Within r²SCAN, Sc4RhAl3 (Im-3m) is found to have a calculated VBM–CBM gap of 0.00 eV.